DFT results

compound & space group & functional & avg. NN distance at the As site (6 neighbors) [angstrom] \\
\hline
CuAsCl4 & C2/m & PBE+D3(BJ) & 2.521 \\
monoclinic As$_{2}$Sb$_{2}$S$_{3}$Te$_{3}$ & Cm & DFT-PBEsol & 2.831 \\
monoclinic As$_{4}$S$_{3}$Te$_{3}$ & P2/m & PBE+D3(BJ) & 2.748 \\